monoclinic InN5Sc4 (space group #12) was studied in MACE-MPA-0 (machine-learned potential), where its volume equals 12 Å³/atom.
the orthorhombic CoSiV (100) surface (space group #62) (thickness t = 5.9 Å) was studied in GGA-PBEsol, where its work function equals 4.9 eV.
Within GGA-PBE, the (10-10) surface of LaNiZn (space group P-62m) (18.5 Å film) is found to have a work function of 2.1 eV.
The (010) surface of LiCoF4 (space group P21/c) (9.6 Å film) was studied in r²SCAN+rVV10 (remark: not the ground state), where its electron affinity equals 7.5 eV.